PET-MAD-S 1.6 (machine-learned potential) run on RhIn2(311) surface (Fm-3m), 11.4 Å film finished: surface formation energy = 1.2 J/m2
hybrid DFT (HSE06) run on dizirconium silicide(10-10) surface (P-62m), 19.0 Å film (remark: doubtful: it includes the strain energy of another functional's geometry) finished: surface formation energy = 2.1 J/m2
DFT-PBEsol run on ZrTiTe3(010) surface (P2_1/m), 5.7 Å film finished: surface formation energy = 0.8 J/m2
hybrid DFT (HSE06) run on ScHfZn2(110) surface (Fm-3m), 6.9 Å film (remark: doubtful: it includes the strain energy of another functional's geometry) finished: surface formation energy = 1.6 J/m2
DFT (r2SCAN) run on Cd3HgS2Se2(11-20) surface (R3m), 8.4 Å film finished: surface formation energy = 0.3 J/m2
HSE12s run on Nb3WMo6(010) surface (P2_1/m), 8.9 Å film (remark: doubtful: it includes the strain energy of another functional's geometry) finished: surface formation energy = 3.1 J/m2
HSE12s run on Ta3Mo(101) surface (P4/nmm), 9.4 Å film (remark: doubtful: it includes the strain energy of another functional's geometry) finished: surface formation energy = 3.1 J/m2
hybrid DFT (HSE06) run on Ca2RuGa3(10-10) surface (P6_3/mmc), 14.2 Å film (remark: doubtful: it includes the strain energy of another functional's geometry) finished: surface formation energy = 0.8 J/m2
r2SCAN+rVV10 run on In3AsS3(010) surface (Cm), 4.0 Å film finished: surface formation energy = 0.4 J/m2
DFT (r2SCAN) run on Co4CuAl5 (P4/mmm), (101) surface, 11.1 Å film finished: surface formation energy = 2.4 J/m2
DFT (r2SCAN) run on NbRuAu(100) surface (Cmcm), 9.2 Å film finished: surface formation energy = 2.2 J/m2
HISS run on Heusler HfPd2Sn(110) surface (Fm-3m), 9.2 Å film (remark: doubtful: it includes the strain energy of another functional's geometry) finished: surface formation energy = 1.5 J/m2
HSEsol run on MoPt3(110) surface (Pmmm), 9.0 Å film (remark: doubtful: it includes the strain energy of another functional's geometry) finished: surface formation energy = 2.2 J/m2
r2SCAN+rVV10 run on Ni3Cu(110) surface (P4/mmm), 7.0 Å film finished: surface formation energy = 2.7 J/m2
DFT (LDA) run on MgPd2Ga(110) surface (Fm-3m), 8.7 Å film (remark: doubtful: it includes the strain energy of another functional's geometry) finished: surface formation energy = 1.3 J/m2
DFT-PBEsol run on V4MoIr5(101) surface (P4/mmm), 10.8 Å film (remark: doubtful: the cells may differ in a second way, such as a distortion that only some of them made, so their differences needn't come from the stated change) finished: surface formation energy = 3.1 J/m2
hybrid DFT (HSE06) run on CaAuBi2(100) surface (P4/nmm), 11.7 Å film (remark: doubtful: it includes the strain energy of another functional's geometry) finished: surface formation energy = 0.5 J/m2
PET-MAD-S 1.6 (machine-learned potential) run on Zr3Ag5(110) surface (P4/mmm), 7.1 Å film finished: surface formation energy = 1.3 J/m2
DFT (LDA) run on ScHfN2(110) surface (P4/mmm), 9.0 Å film (remark: doubtful: it includes the strain energy of another functional's geometry) finished: surface formation energy = 1.9 J/m2
DFT (r2SCAN) run on HfMo2N3 (P6322), (10-10) surface, 8.7 Å film finished: surface formation energy = 2.5 J/m2
HSEsol+SOC run on La2Ni2Ga(110) surface (Cmmm), 11.3 Å film (remark: doubtful: it includes the strain energy of another functional's geometry) finished: surface formation energy = 1.2 J/m2
r2SCAN+D4 run on Na3Sr3Sb2Bi(10-10) surface (P-62m), 21.3 Å film finished: surface formation energy = 0.7 J/m2
PET-MAD-S 1.6 (machine-learned potential) run on Pb4Se3Te (P4/mmm), (110) surface, 15.5 Å film finished: surface formation energy = 0.2 J/m2
hybrid DFT (HSE06) run on Ba2IrNiZn6(11-20) surface (R-3m), 6.6 Å film (remark: doubtful: it includes the strain energy of another functional's geometry) finished: surface formation energy = 1.0 J/m2
vdW-DF3-opt1 run on Y8IrZn2(100) surface (C2/m), 8.4 Å film (remark: doubtful: it includes the strain energy of another functional's geometry) finished: surface formation energy = 1.3 J/m2
DFT (r2SCAN) run on CoNiCu3Al5(110) surface (P4mm), 8.2 Å film finished: surface formation energy = 1.5 J/m2
DFT (r2SCAN) run on Ti4Mo3 (Cm), (010) surface, 7.9 Å film finished: surface formation energy = 2.5 J/m2
r2SCAN+D3(BJ) run on Ga5NP3As(11-20) surface (R3m), 5.6 Å film finished: surface formation energy = 0.9 J/m2
DFT-PBEsol run on Y2Sc2CSb2(100) surface (I4/mmm), 6.7 Å film finished: surface formation energy = 1.2 J/m2
hybrid DFT (HSE06) run on ScZr5N6(010) surface (C2/m), 9.6 Å film (remark: doubtful: it includes the strain energy of another functional's geometry) finished: surface formation energy = 3.0 J/m2
SOGGA run on YCoGe2(001) surface (Cmcm), 6.1 Å film (remark: doubtful: it includes the strain energy of another functional's geometry) finished: surface formation energy = 1.5 J/m2
PET-MAD-S 1.6 (machine-learned potential) run on In2AlN3(100) surface (I-4m2), 6.7 Å film finished: surface formation energy = 1.7 J/m2